First-principles data

Q: What does PBEsol ΔSCF on r²SCAN+rVV10 geometries give for a surface O atom (bonded to H and Si, and to Ni of the adsorbate; donating an H bond to O; 0.3 Å below the adsorbate-free surface's top heavy atom) beside the adsorbed product of the step O-Ni(C5H5)* + HCOOH → O-Ni(O2CH)* + CpH (earlier: NiCp2 binds at O-H and loses Cp as CpH) on α-cristobalite SiO2(101) with 4.9 single silanols per nm² (coverage 0.61 per nm²) (remark: its lab check passed, but had no case like this; the product may have lower forms)?
A: The O 1s BE (vs. E_vac of the adsorbate-free surface, one-point calibration to experiment) is 539.16 eV and the O 1s binding energy shift relative to the substrate peak is 1.22 eV.

Q: What does r2SCAN give for a Pd dopant on a Zr site in m-ZrO2 (net spin moment: 1 μB for charge -1, 0 μB for charge -2, metastable defect configuration for charge -2) (remark: a lower electronic state was found; such values missed their lab check)?
A: The E_rel (q = -1, from the q = -2 geometry) is 0.94 eV, the electron–phonon coupling strength (Huang–Rhys factor) in charge state -1, from the geometry of charge state -2 is 21, the effective mode energy in charge state -1, one-dimensional -1/-2 configuration coordinate is 38 meV, the E_rel (q = -2, from the q = -1 geometry) is 0.90 eV, the electron–phonon coupling strength (Huang–Rhys factor) in charge state -2, from the geometry of charge state -1 is 21 and the effective mode energy in charge state -2, one-dimensional -1/-2 configuration coordinate is 34 meV.